First-principles data

crystal & case & theory & remark & sum of the Bader charges of the atoms from the gas phase at the TS [e] & q$_{Bader}$ summed over the atoms from the gas (adsorbed product state) [e] \\
\hline
β-Ga$_2$O$_3$(010) covered by 5.8 terminal OH and 5.8 bridging OH groups per nm² & etch step HF(g) → F (on 1 Ga) + H (on 1 O) (HF splitting its H-F bond, starting over Ga and O), 1.37 nm² cell & r2SCAN+rVV10 & charges from the smooth valence density & -0.04 & -0.09 \\